DFT results

At the DFT (r2SCAN) level, W<sub>3</sub>MnSi<sub>8</sub> [P4/mmm] shows a formation energy of -0.24 eV per atom. According to r2SCAN+rVV10, Ga<sub>5</sub>BiP<sub>4</sub> [P3m1] has a formation energy of -0.37 eV per atom. At the DFT (r2SCAN) level, Fe<sub>7</sub>Al<sub>8</sub> [C2/m] shows a formation energy of -0.21 eV per atom. At the DFT (r2SCAN) level, BaMg<sub>4</sub>O<sub>5</sub> [I-4] shows a formation energy of -2.74 eV per atom.